First-principles data

formula & symmetry & theory & electronic DOS in a window of about ±0.2 eV centered on the Fermi energy [states/eV per atom] \\
\hline
PtB & I4/mmm & HSE06 & 0.070 \\